1T-ZrSe2 (P-3m1) / r2SCAN+rVV10 / ΔH_f -1.57 eV/atom
Li2CeN2 (P-3m1) / HSE06 / ΔH_f -0.96 eV/atom
BiNi2InO6 (#146) / r²SCAN / ΔH_f -1.27 eV/atom
LaMg12 (#139) / r²SCAN / ΔH_f -0.07 eV/atom
TiNbC (P3m1) / r²SCAN / ΔH_f -0.63 eV/atom
Hf36Ge12N12Cl (#6), no spin / r²SCAN / ΔH_f -1.16 eV/atom
Sb5Se5S2 (#12) / r2SCAN+rVV10 / ΔH_f -0.20 eV/atom
Bi3InS6 (P21/m), no spin / r2SCAN+rVV10 / ΔH_f -0.52 eV/atom
YFe4Ge2 (#58), no spin / r²SCAN / ΔH_f 0.08 eV/atom
NbS3 (#11) / r2SCAN+D4 / ΔH_f -0.92 eV/atom
TmNi4Ge (#65) / r²SCAN / ΔH_f -0.51 eV/atom
Ca2Pt7ZnP3 (#119) / r²SCAN / ΔH_f -0.94 eV/atom
LuAu2 (#139) / r²SCAN / ΔH_f -0.91 eV/atom
TbBr (R-3m) / r2SCAN+D4 / ΔH_f -1.47 eV/atom
CaCdW2O8 (#82) / r2SCAN+rVV10 / ΔH_f -2.50 eV/atom
ScIn3S6 (#141) / r2SCAN+rVV10 / ΔH_f -1.11 eV/atom